Task: estimate the r2SCAN+rVV10 result for a neutral Mo-on-Se antisite (site 7 of 8) in Ta2WMoSe8 (space group P1) (24-atom cell).
Answer: density of states within about 0.4 eV of the Fermi level 0.322 states/eV per atom

Task: estimate the SOGGA result for NbCoSi (space group P4/nmm).
Answer: density of states within about 0.4 eV of the Fermi level 0.558 states/eV per atom

Task: estimate the HISS result for gallium substituting for boron in AlB2-type YbB2 (site fraction 1/36) (remark: doubtful).
Answer: density of states within about 0.4 eV of the Fermi level 0.281 states/eV per atom

Task: estimate the r2SCAN result for Ta5Ru6Pt (space group C2/m).
Answer: density of states within about 0.4 eV of the Fermi level 0.539 states/eV per atom

Task: estimate the r2SCAN result for a neutral gold-on-hafnium antisite defect (10-fold site) in Hf-Au compound Hf3Au5 (space group P4/mmm) (32 atoms/cell).
Answer: density of states within about 0.4 eV of the Fermi level 0.446 states/eV per atom

Task: estimate the HSE06 result for lead substituting for silicon (site 1 of 3) in barium magnesium zinc silicide (Ba2MgZn3Si4) (space group P-4m2) (5% Pb doping) (remark: doubtful).
Answer: density of states within about 0.4 eV of the Fermi level 0.155 states/eV per atom

Q: What does r2SCAN+SOC give for magnesium substituting for titanium (site 2 of 2) in titanium tantalum vanadium carbide (Ti4TaV3C4) (space group R3m) (site fraction 1/8)?
A: The density of states within about 0.4 eV of the Fermi level is 0.688 states/eV per atom.

Task: estimate the HISS result for ScZr5N6 (space group C2/m).
Answer: density of states within about 0.4 eV of the Fermi level 0.229 states/eV per atom

Task: estimate the HISS result for titanium substituting for zirconium in calcium yttrium zirconium phosphide (CaY2ZrP4) (space group P2/m) (site fraction 1/4).
Answer: density of states within about 0.4 eV of the Fermi level 0.076 states/eV per atom

Q: What does r2SCAN give for the neutral tin self-interstitial in Au-In-Sn compound Au3In4Sn2 (space group P-3m1) (36 atoms/cell)?
A: The density of states within about 0.4 eV of the Fermi level is 0.333 states/eV per atom.

Task: estimate the vdW-DF result for platinum substituting for iridium in A15 V3Ir (12.5% Pt doping).
Answer: density of states within about 0.4 eV of the Fermi level 0.893 states/eV per atom

Task: estimate the HSE06 result for gallium substituting for palladium in Ta-Pd compound TaPd2 (space group Immm) (site fraction 1/18).
Answer: density of states within about 0.4 eV of the Fermi level 0.431 states/eV per atom